Simulation summary

Crystal, Case, Method, Remark, Quadrupole coupling C_Q of ¹⁷O [MHz]
reduced-density amorphous InGaZnO4 (ρ = 5.24 g cm⁻³), "O atom (bonded to 1 In, 1 Ga and 1 Zn at 1.84 to 2.18 Å), defect-free, melt-quenched sample 2", r²SCAN with semicore states, such values missed their lab check; a learned potential made the glass, -4.36